DFT (r2SCAN) predicts that monoclinic BaMg3Al2 (C2/m) has a density of states at the Fermi level of 0.47 per eV per atom.
DFT (r2SCAN) gives rhombohedral Na3MoO3F3 (R3) a magnitude of the O quadrupole coupling constant of 1.18 MHz, a highest nuclear quadrupole resonance frequency of oxygen of 0.340 MHz, a principal component of the electric field gradient at the fluorine site of 6.81 ×10²¹ V/m² and an asymmetry parameter of the electric field gradient at F of 0.07.
DFT (r2SCAN) gives orthorhombic Nb3W2Mo (Imma) a V/N of 16.8 Å³ per atom.
r2SCAN+U+rVV10 predicts that Pb2CrCl6 (P21/c) has a calculated direct band gap of 1.94 eV and a calculated band gap with SOC of 1.76 eV.
DFT (r2SCAN) predicts that trigonal SrCdSbH (P3m1) has a minimum cadmium–hydrogen bond distance d_min of 1.88 Å, a minimum strontium–hydrogen bond distance d_min of 2.71 Å and a minimum cadmium–antimony bond distance d_min of 2.80 Å.
DFT (r2SCAN) gives MoSCl (F-43m) an energy above the convex hull of 0.0 meV atom⁻¹, a cohesive energy of 4.39 eV/atom and a volumetric mass density of 4.67 g/cm^3.
r2SCAN+rVV10 gives RbNa2Tl3Cl6 (C2/m) a mean Bader charge on rubidium atoms of 0.84 e, a mean Bader charge on sodium atoms of 0.89 e, a mean Bader charge on thallium atoms of 0.71 e and a mean Bader charge on chlorine atoms of -0.79 e.
DFT (r2SCAN) gives tetragonal CaZrIr4Si4 (P4/mmm) a principal component of the electric field gradient at the calcium site of -1.97 ×10²¹ V/m², an asymmetry parameter of the electric field gradient at Ca of 0.00, a magnitude of the Ca quadrupole coupling constant of 1.95 MHz, a highest nuclear quadrupole resonance frequency of calcium of 0.417 MHz, a principal component of the electric field gradient at the zirconium site of -2.45 ×10²¹ V/m² and an asymmetry parameter of the electric field gradient at Zr of 0.00.
r2SCAN+rVV10 gives the 121Sb Mössbauer spectrum of La4SbAsTe2 (P2/m) an antimony isomer shift referenced to InSb of 1.19 mm/s, a Sb Mössbauer quadrupole coupling constant e²qQ of -0.67 mm/s, a principal component of the electric field gradient at the antimony site of 1.52 ×10²¹ V/m² and an asymmetry parameter of the electric field gradient at Sb of 0.01.
DFT (r2SCAN) gives orthorhombic RaSr3Sn4O12 (Amm2) an energy above the convex hull of 17 meV atom⁻¹, a cohesive energy of 5.13 eV/atom, a volumetric mass density of 7.04 g/cm^3 and a formation enthalpy with spin-orbit coupling of -2.430 eV/atom.
DFT (r2SCAN) gives tetragonal ScCo4P2 (P4_2/mnm) an absorption cross section per unit volume of a small sphere in water from 400 to 700 nm of 16 μm²/μm³ and an absorption cross section per unit volume of a small sphere in water from 700 to 1350 nm of 3.9 μm²/μm³.
r2SCAN+rVV10 predicts that tetragonal BaMn2Bi2 (I4/mmm) has an E_f of -0.54 eV/atom.
DFT (r2SCAN) gives tetragonal TaFeNi2 (P4/mmm) a mean Bader atomic volume of tantalum of 12.8 Å^3, a mean Bader atomic volume of iron of 11.6 Å^3 and a mean Bader atomic volume of nickel of 12.2 Å^3.
DFT (r2SCAN) gives monoclinic Sr2Ru2BP2 (C2/m) a 450 nm reflectance of 39 %, a 550 nm reflectance of 35 %, a 633 nm reflectance of 36 % and a 650 nm reflectance of 35 %.
r2SCAN+rVV10 predicts that In10IrS10 (Pbam) has a mean Bader atomic volume of indium of 20.5 Å^3, a mean Bader atomic volume of iridium of 26.2 Å^3 and a mean Bader atomic volume of sulfur of 28.2 Å^3.
r2SCAN+rVV10 gives monoclinic SnSbSe4 (P2/m) a product of resistivity and electron mean free path along the least favourable axis of 78.0 ×10⁻¹⁶ Ω m².